First-principles data

MnPt4Pd3 (I4/mmm, tetragonal)
functional: PBEsol
unit-cell edge length a: 3.863 Å
unit cell dimension c: 15.62 Å
crystallographic density Dx: 16.45 g cm⁻³
average distance from each atom to its closest neighbor: 2.718 Å
average nearest-neighbor distance around Mn (CN = 12): 2.720 Å